Simulation summary

Formula & Symmetry & Case & Theory & Remark & Magnetic moment [μB/atom] & observed \\
\hline
Be$_{5}$CoO$_{6}$ & Cm & - & AM05 & not the ground state & 0.25 & - \\
Li$_{4}$Fe$_{2}$O$_{5}$ & C2/c & - & PBE+U & - & 0.00 & - \\
CoRu$_{3}$Si$_{4}$ & Pm & - & DFT-LDA & - & 0.04 & - \\
CoPt$_{3}$Cu$_{2}$ & P3m1 & ε$_{biax}$ = -3% in the (11$\bar{2}$0) plane & DFT (PBEsol) & - & 0.37 & - \\
Gd3AlC & Pm-3m & +1% biaxial strain in the (001) plane, other dimensions held & DFT (PBE) & - & 4.25 & - \\
rhombohedral LaFeO$_{3}$ & - & pressure: 6 GPa & DFT (PBE) & - & 0.00 & LaFeO3 (orthorhombic perovskite, Pnma) at ambient pressure: saturation moment per atom = 0.0088 μB (single crystal, in a saturating field, weak ferromagnetic moment of canted antiferromagnet, bulk) \\
fcc Ni & - & +1.6% uniaxial strain parallel to [001] & DFT (PBEsol) & - & 0.62 & unstrained Ni (fcc, Fm-3m): saturation moment per atom = 0.6 μB \\
Ba$_{4}$Cr$_{3}$O$_{10}$ & I4/mmm & - & PBE+U & - & 0.35 & - \\